{"compound": "α-cristobalite SiO2(101) with a single-silanol density of 4.9 nm⁻²", "system": "band of the bend of CH bonded to two C and Hf (mixed with the rock of CH3 bonded to N; the 3rd highest in wavenumber of 6 such; 2 modes per cell) at the reacting site after the step O-H* + HfCp(NMe2)3 → O-Hf(C5H5)(NMe2)2* + HNMe2, 1.6 nm² supercell", "method": "rev-vdW-DF2", "remark": "not checked against measurements; the product may have lower forms", "infrared intensity per cell for polarization perpendicular to the surface [km/mol]": 1.2}
{"compound": "Si(100)-(2×1), with one H on each dimer atom", "system": "band of the antisymmetric deformation of CH3 bonded to N (mixed with the antisymmetric deformation of CH3 bonded to C; 6 modes per cell) at the reacting site after the step Si-H* + Hf(NEtMe)4 → Si-Hf(NEtMe)3* + HNEtMe, 1.2 nm² cell", "method": "DFT-PBEsol", "remark": "not checked against measurements; the product may have lower forms", "infrared intensity per cell for polarization perpendicular to the surface [km/mol]": 22}